DFT results

Task: estimate the rev-vdW-DF2 result for a 6-layer stack of BN in Ab Ca Ab Bc Ab Bc stacking (stacking listed bottom to top, anions in uppercase) (remark: not checked against measurements).
Answer: site-averaged electrostatic potential difference φ_2 − φ_1 (layers indexed bottom to top) -103.0 mV, site-averaged electrostatic potential difference φ_3 − φ_2 (layers indexed bottom to top) 138.1 mV, site-averaged electrostatic potential difference φ_4 − φ_3 (layers indexed bottom to top) 136.0 mV, site-averaged electrostatic potential difference φ_5 − φ_4 (layers indexed bottom to top) -132.1 mV and site-averaged electrostatic potential difference φ_6 − φ_5 (layers indexed bottom to top) 102.9 mV

Q: What does HSE06 on r2SCAN+rVV10 geometries give for WS2, 6 layers, AbA CaC AbA BcB CaC AbA stacking (stacking listed bottom to top, anions in uppercase) (remark: not checked against measurements)?
A: The site-averaged electrostatic potential difference φ_2 − φ_1 (layers indexed bottom to top) is 54.0 mV, the site-averaged electrostatic potential difference φ_3 − φ_2 (layers indexed bottom to top) is -48.9 mV, the site-averaged electrostatic potential difference φ_4 − φ_3 (layers indexed bottom to top) is -49.6 mV, the site-averaged electrostatic potential difference φ_5 − φ_4 (layers indexed bottom to top) is -49.7 mV and the site-averaged electrostatic potential difference φ_6 − φ_5 (layers indexed bottom to top) is -54.3 mV.